Computed values

MoNi3 (Pmmn) by LDA → density of states within about 0.2 eV of the Fermi level 0.793 states/eV per atom
Ni12AlP3 (P4/mmm), +1.6% biaxial strain in the (100) plane, other dimensions held by HISS → calculated band gap 0.0 eV
C5H9Br4Hg2NO2 (P1) by r²SCAN+rVV10 (remark: doubtful) → hole mass (harmonic mean over directions) 2.031 m_e
orthorhombic NbAu5 (Cmmm), biaxially strained by +2% in the (001) plane by MS0 → density of states within about 0.2 eV of the Fermi level 0.739 states/eV per atom, energy relative to the unstrained cell 4.315 meV/atom, mean in-plane stress, positive in tension 2.013 GPa
cubic Y3ScIn4 (Im-3m) by PET-OMAD-S (machine-learned potential) → volume 25 Å³/atom
orthorhombic ordered Mg0.25Cd0.75ZrBi (Amm2) by r2SCAN → density 8.588 g/cm³, mean distance to the nearest neighbour 3.057 Å, lattice constant a 6.376 Å, lattice constant b 6.377 Å, lattice constant c 14.86 Å, mean distance from the Zr site to its 12 nearest neighbours 3.163 Å
trigonal CdAl2SnO6 (P-3m1), (0001) biaxial strain, ε_∥ = +2%, ε_⊥ = 0 by HSE06 → calculated smallest direct gap 0.254 eV
tetragonal NaCaIrH6 (P4_2/mmc) by PBEsol → mean electronic relative permittivity 4.072, long-wavelength refractive index (mean over directions) 2.018, birefringence (extraordinary less ordinary index) 0.001
cubic LiNbRhTl (F-43m) by PET-OMat-S+D3(BJ) (machine-learned potential) → lowest optical phonon at the zone centre (negative if imaginary) 157.9 cm⁻¹
orthorhombic MgZr3Ir2NiZn2 (Amm2) by SevenNet-0 (machine-learned potential) (remark: doubtful: it relaxed to a cell whose proportions differ from the given one's by over 8%) → shear modulus (Hill average) 22.04 GPa, Young's modulus (Hill average) 62.45 GPa, Poisson's ratio (Hill average) 0.417, longitudinal speed of sound in a polycrystal 4.085 km/s, transverse speed of sound in a polycrystal 1.542 km/s, elastic Debye temperature 201.2 K
Ru3Ir2Si5 (C2/m) by r2SCAN → density 10.73 g/cm³, mean distance to the nearest neighbour 2.454 Å, lattice constant a 13.20 Å, lattice constant b 4.057 Å, lattice constant c 5.097 Å, β of the conventional cell 110.2 °
trigonal ordered Mg0.125Cd0.5Zn0.375S (P3m1) by PBEsol+D3(BJ) (remark: doubtful: it includes the strain energy of another functional's geometry) → formation energy -0.8 eV/atom
Mo3MnIn2C2 (P3m1) by BEEF-vdW → density of states within about 0.2 eV of the Fermi level 0.606 states/eV per atom, spin polarisation near the Fermi level -24.12 %, largest spin moment on one atom 2.410 μB
Nb3Mo3SnGe (R3) by HSE06 → calculated band gap 0.0 eV
tetragonal ZrPd8 (I4/mmm), 4 GPa by vdW-DF3-opt2 → density of states within about 0.2 eV of the Fermi level 0.933 states/eV per atom
Mo2NbGe2 (P4/mbm) by r2SCAN → formation energy -0.1 eV/atom
monoclinic LaMnOTe2 (C2/m) by v2-sregTM → net magnetic moment 0.8 μB/atom
tetragonal NiZnC4N4 (P4_2/mcm), 3 GPa by PBEsol → volume 16 Å³/atom
orthorhombic NiCu8In5 (Amm2) by SOGGA → density of states within about 0.4 eV of the Fermi level 0.285 states/eV per atom
orthorhombic Pd4AuCuSn2 (Pmmm), biaxially strained by -4.5% in the (001) plane by PBEsol (remark: without LO-TO splitting) → highest zone-center phonon frequency 239 cm-1
orthorhombic CaZrO3 (Amm2), cell parameters taken from PbZrO3 by PBEsol → calculated band gap 3.5 eV
orthorhombic Au3Al5 (Pmmm) by PBEsol → calculated band gap 0.0 eV
hexagonal CoPtFe6 (P-6m2) by PBEsol+DMFT (remark: not the ground state) → largest lasting moment of a d shell in the paramagnet 2.047 μB, largest instantaneous moment of a d shell 2.529 μB
monoclinic RbVOCl4 (C2) by rev-vdW-DF2 (remark: doubtful) → hole mass (harmonic mean over directions) 4.039 m_e